At the DFT-HSE06 level, a complex of one oxygen vacancy and one added nitrogen atom near the boundary between an amorphous Al2O3 film and bixbyite-phase In2O3(001) (depth in a-Al2O3 = 0.1 Å, relative to interface 1) (remark: one site in one model; a metastable level; includes a wider rearrangement of the stack; this method missed its lab check) shows a +1/0 transition level above the VBM of bixbyite In2O3 of 2.27 eV.